compound	space group	system	theory	remark	result
zincblende GaP	No. 216	Ru at the Ga position (Ru_Ga), charge -1, spin 1, about C3v symmetry, nucleus: Ru with 4 P at 2.27 to 2.32 Å, part of the defect and with the most spin	hybrid DFT (HSE06)	not checked against measurements; the ground state is unsure	¹⁰¹Ru quadrupole coupling constant C_Q 196 MHz; EFG asymmetry parameter η 0.00
tetragonal O3SrTi	No. 140	Ru at the Ti position (Ru_Ti), charge +2, spin 1, about C1 symmetry, nucleus: Ru with 6 O at 1.86 to 1.97 Å, part of the defect and with the most spin	DD-PBE0 on HSE06 geometries	not checked against measurements; some of the distortion may be the host's own	¹⁰¹Ru quadrupole coupling constant C_Q -84.1 MHz